Calculated properties

We ran r2SCAN + Landauer transport on O interstitial at the asymmetric Σ27 (1 4̄ 1)/(1̄1 4̄ 5) grain boundary in fcc Ir (35.4° misorientation) (site ranked 1 of 123 from the most stable by a learned potential, 1.06 solute atoms per nm²) (remark: this method missed its lab check on pure metals' clean boundaries) and found that its increase in resistance-area product over the clean boundary is 0.035 fΩ m², its specific resistance is 0.657 fΩ m², its R̄ (incident from (1 4̄ 1) grain) is 57.6 %, its R̄ (incident from (1̄1 4̄ 5) grain) is 56.8 % and its ballistic Landauer conductance per unit area is 0.8710 ×10¹⁵ S/m².